Simulation summary

RbAsF4 in C2 by r²SCAN => formation energy -2.6 eV/atom
Mo-Ni compound MoNi7 in Fm-3m by HSE06 (remark: doubtful: it includes the strain energy of another functional's geometry) => formation energy 0.2 eV/atom
Y2PtAuGa4Al8 in I4/mmm by PBEsol => formation energy -0.5 eV/atom
Ba5N2SeS in Cm by HSE06 (remark: doubtful: two programs disagree under PBEsol) => formation energy -1.2 eV/atom
magnesium mercury selenide (Mg3Hg4Se7) in R3m, ordering with R3m symmetry, 29% of pairs unlike by HSE06 => formation energy -0.8 eV/atom
Mg-Zr-Cu compound Mg2ZrCu in I4/mmm by SevenNet-l3i5 (machine-learned potential) => formation energy -0.1 eV/atom
Li2MoS4 in I-42m by r²SCAN (remark: doubtful: it includes the strain energy of another functional's geometry) => formation energy -1.0 eV/atom
sodium silver hafnium sulfide (NaAg3HfS4) in Ima2 by MS0 (remark: doubtful: it includes the strain energy of another functional's geometry) => formation energy -0.7 eV/atom